Relaxed structures from a DFT study of a Ge dangling bond (backed by two Si and one Ge) near the interface of SiO2 on relaxed Si0.5Ge0.5(001)

They can include metastable forms and reference structures, such as a clean host or a free molecule. Learned potentials proposed many of the starting structures, and made any amorphous part.

A reaction's end (Ge47H5O73Si89, net moment 1 μB), relaxed in r2SCAN:
214
Lattice="11.1006 0 0 0 11.1006 0 0.0499 0.6202 30.3851" pbc="T T T"
O 10.437 5.545 0.124
O 10.952 0.365 0.324
O 5.369 9.186 0.413
O 3.531 10.963 0.447
Ge 6.641 1.161 0.527
Ge 1.684 7.327 0.485
Si 4.697 4.784 0.701
Si 6.618 6.302 0.737
Si 0.961 1.475 0.799
Si 9.928 10.278 0.813
Si 9.524 4.451 0.906
Si 5.854 8.303 1.712
Si 2.709 0.327 1.824
Ge 5.627 2.934 1.918
Si 2.853 5.743 1.878
Ge 0.107 8.571 1.93
Si 8.233 0.165 2.05
Ge 10.977 3.04 2.106
Si 8.196 5.651 2.322
Ge 4.234 7.185 3.23
Ge 4.126 1.593 3.291
Si 1.458 4.386 3.307
Si 6.98 9.744 3.302
Si 1.533 9.901 3.302
Ge 9.732 7.178 3.35
Ge 9.598 1.576 3.459
Si 6.935 4.17 3.549
Ge 5.533 11.183 4.643
Ge 0.038 0.129 4.698
Si 2.788 2.996 4.708
Ge 0.035 5.721 4.718
Ge 5.511 5.681 4.738
Si 2.859 8.536 4.698
Si 8.372 8.527 4.766
Si 8.326 2.923 4.925
Ge 1.433 1.569 6.094
Si 4.114 4.338 6.142
Ge 1.463 7.13 6.093
Ge 6.994 7.081 6.106
Si 4.163 9.884 6.116
Si 9.729 9.887 6.133
Ge 6.932 1.461 6.154
Si 9.736 4.352 6.155
Ge 0.041 2.974 7.516
Ge 5.547 2.954 7.506
Si 2.766 5.699 7.514
Si 8.347 5.691 7.519
Ge 0.041 8.526 7.513
Ge 5.585 8.526 7.488
Si 2.793 11.246 7.49
Si 8.348 11.21 7.526
Ge 9.711 1.547 8.888
Ge 4.135 1.551 8.908
Si 1.428 4.337 8.912
Si 6.988 4.313 8.891
Ge 4.156 7.11 8.872
Ge 9.701 7.107 8.902
Si 1.449 9.89 8.903
Si 6.983 9.87 8.905
Si 2.793 2.984 10.286
Si 8.36 2.957 10.272
Ge 5.562 5.687 10.262
Ge 11.098 5.671 10.294
Si 2.808 8.512 10.278
Si 8.324 8.516 10.28
Ge 0.035 11.249 10.296
Ge 5.58 11.247 10.291
Si 9.69 9.874 11.636
Ge 1.45 1.591 11.698
Ge 7.006 1.577 11.689
Si 4.151 4.342 11.665
Si 9.694 4.3 11.687
Ge 1.441 7.076 11.659
Ge 6.962 7.102 11.672
Si 4.171 9.873 11.663
Si 8.309 5.662 13.033
Ge 11.079 8.483 12.985
Si 2.836 11.253 13.032
Ge 0.03 2.999 13.118
Ge 5.603 3.049 13.054
Si 2.777 5.653 13.08
Ge 5.537 8.501 13.085
Si 8.376 11.241 13.052
Si 1.391 9.883 14.288
Ge 4.247 1.573 14.418
Ge 9.719 6.998 14.393
Si 7.045 9.831 14.403
Ge 9.703 1.572 14.482
Si 6.925 4.447 14.518
Ge 4.071 7.093 14.481
Si 1.454 4.325 14.563
Si 2.628 8.523 15.748
Si 8.318 3.038 15.803
Si 8.401 8.444 15.754
Ge 0.069 11.21 15.792
Ge 5.749 11.251 15.788
Si 2.812 2.859 15.887
Ge 0.055 5.749 15.961
Ge 5.508 5.848 15.98
Ge 3.761 10.298 16.806
Si 2.005 0.847 16.97
Si 10.171 9.402 16.979
Si 0.83 7.762 17.101
Si 7.139 1.563 17.159
Si 4.211 4.228 17.238
Ge 9.802 4.179 17.323
Si 6.956 7.339 17.266
H 10.786 3.111 17.822
O 8.354 0.921 18.092
O 4.098 7.451 18.124
O 7.589 6.215 18.258
O 6.561 8.591 18.271
Si 5.494 2.627 18.409
O 3.205 4.943 18.4
H 3.58 6.694 18.43
O 9.739 9.819 18.524
O 1.832 0.704 18.635
O 4.3 1.584 18.834
O 1.073 7.613 18.751
H 3.942 8.157 18.759
Si 8.777 5.477 19.063
Si 8.896 11.009 19.229
Si 2.871 1.51 19.581
O 0.833 5.158 19.584
O 9.817 6.62 19.591
O 2.133 2.927 19.736
Si 2.293 4.5 19.676
O 6.187 3.101 19.798
Si 0.312 6.674 19.832
Si 6.584 9.12 19.793
O 7.574 10.39 19.951
O 9.87 0.674 20.296
O 5.067 9.536 20.268
O 8.105 4.783 20.376
O 7.083 7.967 20.841
Si 6.671 4.202 20.859
O 5.531 5.351 20.91
O 3.195 0.957 21.049
O 2.948 4.968 21.068
O 3.861 7.383 21.133
O 0.653 7.152 21.332
Si 4.17 5.862 21.593
Si 4.318 8.874 21.564
Si 10.423 11.399 21.779
O 3.025 9.693 22.05
O 9.92 9.884 22.002
O 0.925 11.394 22.041
Si 2.52 11.226 22.246
O 6.822 3.461 22.274
Si 6.855 7.937 22.448
O 5.444 8.712 22.736
O 9.763 1.279 22.869
Si 0.533 6.903 22.92
O 6.831 6.428 23.01
O 4.193 5.751 23.205
O 10.993 5.463 23.269
O 8.025 8.649 23.253
Si 9.546 9.107 23.356
O 1.967 7.043 23.63
O 10.638 7.967 23.59
O 3.058 0.625 23.685
Si 6.509 3.042 23.798
O 5.101 2.272 23.925
Si 9.226 1.971 24.221
O 9.702 3.488 24.182
O 7.614 1.967 24.273
Si 3.197 6.31 24.361
Si 10.07 4.997 24.514
Si 7.138 5.916 24.525
O 9.558 10.045 24.635
Si 4.004 1.413 24.741
O 6.55 4.411 24.684
O 8.739 5.893 24.689
O 2.723 5.058 25.246
O 3.935 7.395 25.294
O 3.073 2.471 25.521
O 9.782 1.285 25.58
O 6.507 6.975 25.583
O 4.689 11.532 25.846
O 10.88 5.085 25.901
Si 10.132 10.838 25.878
O 0.636 10.646 26.011
Si 3.142 3.891 26.27
Si 5.177 7.571 26.318
O 5.245 9.129 26.761
O 4.591 4.166 26.926
Si 4.49 10.526 27.116
O 9.453 10.247 27.225
O 2.896 10.29 27.295
Si 1.424 10.907 27.408
O 2.137 3.864 27.506
Si 10.606 5.034 27.485
O 1.355 1.384 27.693
O 4.956 6.68 27.651
O 9.101 5.547 27.814
O 10.793 3.516 28.063
Si 5.149 5.13 28.096
O 6.698 4.697 28.25
O 0.568 6.046 28.184
Si 1.166 2.86 28.29
O 5.005 11.137 28.542
Si 10.143 9.694 28.581
O 0.607 10.156 28.587
O 10.192 8.096 28.741
Si 7.969 5.387 28.956
Si 0.16 7.046 29.396
O 4.401 4.962 29.523
O 7.438 6.786 29.63
H 7.411 2.294 29.673
O 1.577 2.838 29.844
O 9.317 10.318 29.816
O 8.579 4.434 30.135
Si 5.047 11.262 30.183
H 2.764 8.947 30.35

A reaction's end (Ge47H5O73Si89, net moment 1 μB), relaxed in r2SCAN:
214
Lattice="11.1006 0 0 0 11.1006 0 0.0499 0.6202 30.3851" pbc="T T T"
O 10.454 5.538 0.127
O 10.96 0.369 0.321
O 5.381 9.189 0.404
O 3.54 10.964 0.446
Ge 6.648 1.165 0.52
Ge 1.693 7.332 0.482
Si 4.704 4.785 0.7
Si 6.622 6.304 0.732
Si 0.972 1.478 0.791
Si 9.937 10.283 0.813
Si 9.53 4.451 0.905
Si 5.863 8.308 1.705
Si 2.718 0.333 1.821
Ge 5.638 2.938 1.916
Si 2.862 5.749 1.876
Ge 0.118 8.577 1.929
Si 8.24 0.173 2.047
Ge 10.988 3.043 2.102
Si 8.204 5.658 2.318
Ge 4.244 7.194 3.225
Ge 4.135 1.599 3.288
Si 1.466 4.392 3.302
Ge 9.741 7.185 3.347
Si 6.988 9.751 3.297
Si 1.545 9.908 3.3
Ge 9.608 1.582 3.456
Si 6.946 4.177 3.546
Ge 5.543 11.192 4.64
Ge 0.049 0.137 4.693
Si 2.798 3.006 4.704
Ge 0.045 5.729 4.714
Ge 5.522 5.69 4.732
Si 2.872 8.545 4.697
Si 8.381 8.536 4.762
Si 8.338 2.932 4.923
Ge 1.444 1.578 6.089
Si 4.125 4.349 6.137
Ge 1.473 7.14 6.089
Ge 7.004 7.09 6.101
Si 4.175 9.895 6.116
Si 9.739 9.897 6.128
Ge 6.943 1.471 6.152
Si 9.748 4.361 6.154
Si 2.803 0.158 7.487
Ge 0.055 2.984 7.514
Ge 5.559 2.967 7.501
Si 2.778 5.71 7.51
Si 8.358 5.702 7.515
Ge 0.051 8.537 7.509
Ge 5.601 8.537 7.487
Si 8.361 11.221 7.524
Ge 4.145 1.567 8.903
Ge 9.724 1.559 8.886
Si 1.441 4.348 8.908
Si 6.997 4.326 8.887
Ge 4.165 7.125 8.866
Ge 9.711 7.12 8.897
Si 1.457 9.904 8.899
Si 7.003 9.88 8.906
Si 2.808 2.999 10.288
Si 8.373 2.971 10.267
Ge 5.571 5.706 10.255
Ge 11.109 5.683 10.284
Si 2.816 8.528 10.273
Si 8.345 8.527 10.288
Ge 0.048 11.26 10.3
Ge 5.593 11.262 10.279
Ge 1.45 7.087 11.649
Si 4.183 9.892 11.65
Ge 1.455 1.607 11.702
Ge 7.018 1.587 11.677
Si 9.706 4.318 11.679
Si 4.162 4.368 11.663
Ge 6.969 7.117 11.67
Si 9.714 9.887 11.653
Ge 5.623 3.07 13.035
Si 8.322 5.678 13.026
Ge 11.111 8.479 13.015
Si 2.868 11.273 13.036
Ge 0.036 3.019 13.12
Si 2.779 5.675 13.08
Ge 5.543 8.526 13.075
Si 8.38 11.251 13.052
Si 1.403 9.924 14.271
Ge 4.272 1.622 14.401
Ge 9.707 7.012 14.412
Si 7.031 9.86 14.404
Ge 9.704 1.586 14.472
Si 6.951 4.45 14.506
Ge 4.074 7.126 14.459
Si 1.453 4.354 14.563
Si 8.321 3.041 15.816
Si 8.375 8.47 15.761
Ge 0.079 11.22 15.773
Ge 5.731 11.285 15.779
Si 2.831 2.903 15.872
Ge 0.041 5.758 15.975
Ge 5.515 5.837 15.954
Si 2.951 8.231 16.287
Ge 3.753 10.374 16.834
Si 1.993 0.904 16.943
Si 10.16 9.426 16.957
Si 0.78 7.784 17.112
Si 7.127 1.568 17.163
Ge 9.811 4.172 17.336
Si 4.219 4.26 17.257
Si 6.941 7.319 17.26
O 3.754 7.362 17.495
H 10.804 3.105 17.818
O 8.348 0.924 18.087
O 7.614 6.202 18.231
O 6.419 8.492 18.301
H 4.012 10.157 18.327
Si 5.484 2.646 18.406
H 3.431 7.475 18.396
O 3.251 4.874 18.473
O 9.762 9.841 18.506
O 1.789 0.765 18.598
O 4.241 1.668 18.835
O 1.006 7.657 18.771
Si 8.775 5.465 19.073
Si 8.888 11.002 19.217
Si 2.821 1.533 19.587
O 0.843 5.182 19.567
O 9.801 6.606 19.622
Si 2.287 4.491 19.71
O 2.059 2.923 19.833
O 6.185 3.092 19.8
Si 0.297 6.68 19.848
Si 6.549 9.088 19.799
O 7.568 10.338 19.889
O 9.838 0.661 20.306
O 5.087 9.577 20.339
O 8.086 4.78 20.378
O 7.065 7.945 20.849
Si 6.657 4.194 20.865
O 5.511 5.336 20.916
O 3.163 0.893 21.015
O 3.85 7.376 21.037
O 2.915 4.962 21.117
O 0.644 7.145 21.35
Si 4.147 5.873 21.577
Si 4.292 8.848 21.557
Si 10.397 11.379 21.786
O 9.884 9.866 22.006
O 0.899 11.364 22.044
O 2.995 9.652 22.063
Si 2.495 11.191 22.234
O 6.819 3.448 22.276
Si 6.828 7.906 22.455
O 5.388 8.621 22.75
O 9.744 1.26 22.879
Si 0.501 6.89 22.934
O 6.863 6.394 23.006
O 4.189 5.831 23.192
O 10.97 5.444 23.274
O 7.968 8.666 23.265
Si 9.501 9.092 23.36
O 10.575 7.934 23.587
O 3.044 0.612 23.665
O 1.925 7.046 23.664
Si 6.495 3.026 23.796
O 5.089 2.251 23.908
Si 9.212 1.954 24.232
O 9.698 3.467 24.201
O 7.6 1.955 24.283
Si 3.181 6.327 24.363
Si 10.06 4.977 24.527
Si 7.126 5.892 24.53
O 9.545 10.026 24.641
Si 3.991 1.394 24.724
O 6.522 4.393 24.685
O 8.723 5.86 24.729
O 2.747 5.04 25.221
O 3.899 7.404 25.321
O 3.071 2.455 25.514
O 9.765 1.265 25.59
O 6.478 6.961 25.568
O 4.678 11.512 25.83
O 10.887 5.076 25.904
Si 10.121 10.819 25.883
O 0.627 10.633 26.013
Si 3.147 3.878 26.256
Si 5.161 7.564 26.321
O 5.243 9.12 26.771
O 4.59 4.149 26.931
Si 4.484 10.52 27.11
O 9.445 10.228 27.232
O 2.891 10.285 27.298
Si 1.418 10.901 27.407
O 2.131 3.859 27.486
Si 10.612 5.032 27.488
O 1.349 1.378 27.688
O 4.953 6.668 27.654
O 9.108 5.547 27.817
O 10.796 3.516 28.072
Si 5.149 5.118 28.095
O 6.702 4.693 28.248
O 0.575 6.047 28.183
Si 1.17 2.856 28.282
O 5.002 11.141 28.533
Si 10.141 9.687 28.588
O 0.604 10.152 28.59
O 10.191 8.09 28.754
Si 7.972 5.386 28.954
Si 0.168 7.043 29.398
O 4.407 4.951 29.526
O 7.442 6.786 29.626
H 7.418 2.3 29.668
O 1.591 2.836 29.835
O 9.319 10.318 29.822
O 8.582 4.436 30.137
Si 5.053 11.264 30.174
H 2.772 8.952 30.347

A reaction's end (Ge47H5O73Si89, net moment 1 μB), relaxed in r2SCAN:
214
Lattice="11.1006 0 0 0 11.1006 0 0.0499 0.6202 30.3851" pbc="T T T"
O 10.403 5.567 0.118
O 10.937 0.373 0.319
O 5.356 9.187 0.408
O 3.516 10.965 0.441
Ge 6.626 1.168 0.534
Ge 1.668 7.333 0.496
Si 4.685 4.785 0.704
Si 6.606 6.303 0.736
Si 0.949 1.479 0.801
Si 9.916 10.284 0.812
Si 9.512 4.458 0.908
Si 5.839 8.304 1.711
Si 2.694 0.326 1.822
Ge 5.608 2.936 1.926
Si 2.838 5.742 1.879
Ge 0.086 8.575 1.936
Si 8.218 0.167 2.051
Ge 10.965 3.046 2.106
Si 8.178 5.651 2.325
Ge 4.22 7.184 3.23
Ge 4.105 1.591 3.295
Si 1.444 4.388 3.311
Si 6.963 9.743 3.302
Si 1.518 9.903 3.303
Ge 9.711 7.179 3.356
Ge 9.583 1.579 3.458
Si 6.918 4.17 3.554
Ge 5.512 11.179 4.644
Ge 0.021 0.129 4.697
Si 2.766 2.995 4.711
Ge 0.016 5.72 4.721
Ge 5.491 5.678 4.74
Si 2.841 8.534 4.695
Si 8.349 8.526 4.77
Si 8.307 2.921 4.925
Ge 1.41 1.569 6.098
Si 4.09 4.336 6.143
Ge 1.445 7.132 6.094
Ge 6.971 7.08 6.11
Si 4.137 9.879 6.117
Si 9.706 9.889 6.131
Ge 6.911 1.459 6.153
Si 9.712 4.35 6.157
Ge 0.013 2.973 7.518
Ge 5.526 2.954 7.503
Si 2.742 5.694 7.507
Si 8.324 5.685 7.516
Ge 0.018 8.528 7.509
Ge 5.555 8.522 7.491
Si 2.766 11.24 7.485
Si 8.323 11.209 7.519
Ge 4.107 1.547 8.898
Ge 9.675 1.546 8.889
Si 1.41 4.334 8.905
Si 6.969 4.309 8.891
Ge 4.123 7.1 8.879
Ge 9.676 7.105 8.895
Si 1.425 9.889 8.904
Si 6.961 9.869 8.896
Si 2.769 2.982 10.271
Si 8.331 2.961 10.268
Ge 5.533 5.668 10.259
Ge 11.077 5.667 10.279
Si 2.779 8.516 10.271
Si 8.295 8.513 10.263
Ge 5.559 11.244 10.274
Ge 11.103 11.241 10.289
Si 4.145 9.877 11.643
Si 9.644 9.871 11.627
Ge 1.426 1.587 11.676
Ge 6.977 1.571 11.68
Si 4.121 4.319 11.665
Si 9.666 4.307 11.673
Ge 1.415 7.074 11.65
Ge 6.941 7.094 11.654
Si 8.282 5.66 13.01
Ge 11.027 8.47 12.962
Si 8.327 11.231 13.036
Si 2.813 11.255 12.993
Ge 5.585 3.041 13.062
Ge 11.111 3.005 13.09
Si 2.75 5.637 13.051
Ge 5.521 8.511 13.059
Si 1.342 9.893 14.222
Ge 4.209 1.569 14.431
Ge 9.66 1.577 14.434
Ge 9.664 7.003 14.4
Ge 4.066 7.071 14.437
Si 6.997 9.837 14.414
Si 1.434 4.33 14.536
Si 6.919 4.451 14.514
Si 2.55 8.474 15.646
Ge 0.032 11.224 15.725
Si 8.302 3.033 15.784
Si 8.36 8.471 15.767
Ge 5.731 11.255 15.839
Si 2.805 2.921 15.878
Ge 11.12 5.731 15.926
Ge 5.502 5.84 15.961
Ge 3.601 10.326 16.671
Si 1.9 0.959 16.93
Si 10.173 9.416 16.932
Si 0.78 7.738 17.049
Si 7.145 1.577 17.175
Ge 9.812 4.145 17.296
Si 4.22 4.267 17.251
Si 6.943 7.32 17.266
H 10.808 3.088 17.798
O 8.374 0.946 18.102
O 7.635 6.214 18.234
Si 5.473 2.61 18.408
O 3.306 5.104 18.39
O 6.376 8.457 18.355
O 9.823 9.854 18.493
O 1.752 0.844 18.591
O 3.374 9.651 18.588
O 1.086 7.656 18.717
H 2.812 8.867 18.711
O 4.309 1.486 18.764
Si 8.803 5.44 19.033
H 4.14 9.632 19.224
Si 8.952 11.016 19.201
Si 2.879 1.542 19.526
O 0.895 5.188 19.529
Si 2.391 4.608 19.632
O 9.844 6.585 19.574
O 2.314 3.026 19.69
O 6.103 3.055 19.844
Si 0.34 6.683 19.802
Si 6.643 9.067 19.828
O 7.647 10.317 19.88
O 9.894 0.682 20.292
O 8.102 4.721 20.319
O 5.177 9.604 20.388
Si 6.673 4.171 20.851
O 5.569 5.354 20.908
O 7.133 7.949 20.901
O 3.156 0.943 20.986
O 2.961 5.072 21.064
O 3.978 7.432 21.147
O 0.671 7.169 21.304
Si 4.223 5.892 21.6
Si 4.399 8.897 21.667
Si 10.434 11.403 21.778
O 9.881 9.904 21.998
O 0.935 11.343 22.041
O 3.092 9.715 22.089
Si 2.534 11.242 22.232
O 6.851 3.465 22.281
Si 6.914 7.914 22.511
O 5.524 8.726 22.823
O 9.814 1.312 22.859
Si 0.576 6.928 22.9
O 6.852 6.403 23.042
O 4.241 5.757 23.21
O 11.006 5.51 23.273
O 8.098 8.59 23.316
Si 9.595 9.126 23.374
O 2.025 7.046 23.582
O 10.737 8.034 23.584
O 3.075 0.681 23.651
Si 6.547 3.038 23.806
O 5.138 2.272 23.936
Si 9.269 1.996 24.215
O 9.718 3.521 24.16
O 7.657 1.959 24.263
Si 3.229 6.311 24.355
Si 10.097 5.022 24.521
Si 7.166 5.905 24.563
O 9.592 10.091 24.628
Si 4.019 1.43 24.74
O 6.598 4.393 24.71
O 8.768 5.917 24.716
O 2.728 5.067 25.232
O 3.955 7.399 25.293
O 3.088 2.49 25.512
O 9.836 1.323 25.574
O 6.519 6.964 25.607
O 4.679 11.528 25.839
O 10.905 5.087 25.907
Si 10.165 10.871 25.883
O 0.665 10.659 26.015
Si 3.147 3.906 26.268
Si 5.187 7.575 26.333
O 5.262 9.137 26.758
O 4.596 4.191 26.915
Si 4.498 10.529 27.12
O 9.471 10.28 27.22
O 2.908 10.276 27.305
Si 1.444 10.911 27.421
O 2.143 3.873 27.504
Si 10.612 5.032 27.493
O 1.392 1.39 27.695
O 4.952 6.693 27.666
O 9.103 5.54 27.81
O 10.802 3.509 28.054
Si 5.149 5.138 28.102
O 6.698 4.705 28.241
O 0.568 6.042 28.199
Si 1.179 2.864 28.293
O 5.009 11.149 28.541
Si 10.149 9.707 28.578
O 0.613 10.171 28.594
O 10.2 8.107 28.711
Si 7.97 5.389 28.956
Si 0.15 7.056 29.399
O 4.397 4.956 29.522
O 7.434 6.787 29.628
H 7.391 2.3 29.676
O 1.575 2.845 29.848
O 9.314 10.319 29.81
O 8.575 4.432 30.132
Si 5.038 11.267 30.187
H 2.748 8.951 30.356

A reaction's end (Ge47H5O73Si89, net moment 1 μB), relaxed in r2SCAN:
214
Lattice="11.1006 0 0 0 11.1006 0 0.0499 0.6202 30.3851" pbc="T T T"
O 10.418 5.565 0.119
O 10.951 0.384 0.316
O 5.365 9.194 0.404
O 3.526 10.97 0.439
Ge 6.633 1.173 0.522
Ge 1.674 7.336 0.478
Si 4.689 4.789 0.696
Si 6.612 6.306 0.727
Si 0.962 1.489 0.801
Si 9.926 10.294 0.799
Si 9.518 4.462 0.903
Si 5.846 8.309 1.702
Si 2.705 0.331 1.818
Ge 5.617 2.942 1.915
Si 2.842 5.75 1.869
Ge 0.096 8.582 1.92
Si 8.226 0.174 2.039
Ge 10.97 3.051 2.104
Si 8.184 5.658 2.318
Ge 4.223 7.193 3.219
Ge 4.115 1.599 3.286
Si 1.448 4.396 3.302
Ge 9.719 7.19 3.342
Si 6.97 9.752 3.291
Si 1.522 9.908 3.294
Ge 9.586 1.585 3.45
Si 6.923 4.179 3.545
Ge 5.521 11.188 4.636
Ge 0.024 0.136 4.686
Si 2.774 3.004 4.701
Ge 0.021 5.73 4.71
Ge 5.495 5.689 4.73
Si 2.845 8.541 4.688
Si 8.357 8.535 4.759
Si 8.312 2.929 4.918
Ge 6.917 1.468 6.147
Ge 1.415 1.577 6.084
Si 4.098 4.346 6.135
Si 9.72 4.36 6.146
Ge 1.447 7.139 6.085
Ge 6.976 7.09 6.097
Si 4.145 9.89 6.106
Si 9.713 9.897 6.123
Ge 0.022 2.98 7.507
Ge 5.529 2.96 7.497
Si 2.747 5.705 7.506
Si 8.328 5.697 7.507
Ge 0.023 8.534 7.502
Ge 5.563 8.53 7.481
Si 8.33 11.217 7.518
Si 2.771 11.251 7.478
Ge 4.112 1.556 8.893
Ge 9.69 1.556 8.882
Si 1.407 4.343 8.901
Si 6.967 4.321 8.882
Ge 4.133 7.115 8.869
Ge 9.68 7.115 8.886
Si 1.426 9.9 8.895
Si 6.96 9.878 8.892
Si 2.771 2.985 10.272
Si 8.336 2.966 10.264
Ge 5.538 5.689 10.257
Ge 11.075 5.678 10.277
Si 2.784 8.524 10.271
Si 8.297 8.519 10.262
Ge 5.556 11.256 10.277
Ge 11.108 11.253 10.292
Ge 1.411 7.087 11.644
Si 9.648 9.88 11.623
Ge 1.428 1.598 11.688
Ge 6.976 1.587 11.678
Si 4.128 4.336 11.657
Si 9.67 4.314 11.674
Ge 6.937 7.111 11.662
Si 4.152 9.884 11.654
Si 8.281 5.672 13.023
Ge 11.029 8.482 12.965
Si 8.325 11.24 13.041
Si 2.824 11.268 13.023
Ge 5.576 3.046 13.062
Ge 11.104 3.007 13.098
Si 2.753 5.659 13.052
Ge 5.52 8.513 13.079
Si 1.345 9.89 14.232
Ge 4.236 1.577 14.438
Ge 9.657 1.58 14.439
Ge 9.668 7.013 14.398
Si 6.992 9.853 14.428
Si 1.427 4.345 14.529
Si 6.906 4.459 14.517
Ge 4.055 7.087 14.454
Si 2.566 8.504 15.672
Ge 0.034 11.23 15.726
Si 8.293 3.032 15.789
Si 8.362 8.473 15.776
Si 2.802 2.916 15.859
Ge 11.123 5.748 15.93
Ge 5.687 11.234 15.863
Ge 5.488 5.859 15.983
Ge 3.619 10.278 16.815
Si 1.925 0.943 16.906
Si 10.188 9.415 16.934
Si 0.808 7.74 17.072
Si 7.135 1.569 17.177
Ge 9.808 4.152 17.288
Si 4.199 4.264 17.259
Si 6.943 7.337 17.301
H 10.804 3.083 17.76
O 8.37 0.943 18.097
O 7.619 6.186 18.226
Si 5.455 2.601 18.418
O 3.257 5.068 18.383
O 6.427 8.481 18.383
O 3.493 9.659 18.487
O 9.818 9.857 18.482
O 1.718 0.896 18.558
O 4.288 1.481 18.742
O 1.011 7.573 18.709
Si 8.779 5.411 19.04
H 4.194 9.955 19.082
Si 8.961 11.021 19.204
Si 2.863 1.516 19.522
O 0.857 5.125 19.556
O 9.804 6.537 19.622
Si 2.37 4.586 19.655
O 2.342 3.006 19.757
Si 0.306 6.628 19.816
O 6.053 3.029 19.869
Si 6.647 9.095 19.868
H 1.213 9.761 19.923
O 7.67 10.333 19.902
O 9.915 0.682 20.287
O 8.075 4.661 20.3
O 5.231 9.666 20.466
Si 6.645 4.147 20.861
O 5.563 5.346 20.91
O 7.146 7.956 20.92
O 3.139 0.878 20.963
O 2.949 5.099 21.062
O 3.997 7.442 21.124
O 0.657 7.126 21.308
Si 4.22 5.913 21.587
Si 4.397 8.907 21.656
Si 10.432 11.394 21.781
O 9.887 9.89 21.991
O 3.086 9.694 22.136
O 0.922 11.367 22.102
Si 2.525 11.217 22.236
O 6.839 3.454 22.294
Si 6.901 7.919 22.526
O 9.763 1.293 22.85
O 5.497 8.687 22.847
Si 0.566 6.902 22.902
O 6.879 6.398 23.046
O 4.242 5.772 23.201
O 11.013 5.477 23.285
O 8.074 8.618 23.337
Si 9.588 9.113 23.365
O 3.076 0.689 23.643
O 2.008 7.039 23.596
O 10.703 7.993 23.574
Si 6.535 3.039 23.822
O 5.12 2.293 23.958
Si 9.245 1.981 24.209
O 9.692 3.507 24.154
O 7.633 1.951 24.285
Si 3.228 6.31 24.348
Si 10.093 4.999 24.524
Si 7.175 5.904 24.566
O 9.632 10.076 24.622
Si 4.007 1.427 24.74
O 6.599 4.396 24.722
O 8.776 5.908 24.741
O 2.74 5.054 25.222
O 3.947 7.391 25.304
O 3.072 2.47 25.535
O 9.83 1.316 25.567
O 6.521 6.963 25.61
O 4.674 11.52 25.835
O 10.906 5.044 25.912
Si 10.178 10.871 25.874
O 0.679 10.679 26.027
Si 3.145 3.898 26.265
Si 5.187 7.57 26.328
O 5.261 9.13 26.765
O 4.594 4.177 26.92
Si 4.501 10.525 27.116
O 9.48 10.276 27.211
O 2.914 10.275 27.328
Si 1.452 10.916 27.435
O 2.14 3.883 27.505
Si 10.614 5.02 27.493
O 1.404 1.391 27.734
O 4.956 6.687 27.666
O 9.106 5.533 27.813
O 10.808 3.509 28.087
Si 5.148 5.133 28.097
O 0.565 6.048 28.188
Si 1.191 2.873 28.306
O 6.696 4.697 28.25
O 5.022 11.153 28.535
Si 10.15 9.709 28.571
O 0.616 10.164 28.6
O 10.19 8.11 28.722
Si 7.97 5.386 28.953
Si 0.149 7.056 29.389
O 4.397 4.955 29.521
O 7.44 6.788 29.624
H 7.4 2.307 29.667
O 9.317 10.332 29.802
O 1.597 2.868 29.863
O 8.576 4.436 30.137
Si 5.045 11.272 30.176
H 2.757 8.955 30.347
